Simulation summary

[GGA-PBEsol] Ta2Ir2Al (P4/mbm): electronic DOS in a window of about ±0.2 eV centered on the Fermi energy = 0.487 states/eV per atom
[HSE] KRbSn2O3 (R-3m, rhombohedral): volumetric mass density = 4.308 g/cc, mean distance to the closest neighbouring atom = 2.329 angstrom, cell length a = 6.110 angstrom, c = 14.66 angstrom, average of the 6 shortest interatomic distances from the K site = 3.014 angstrom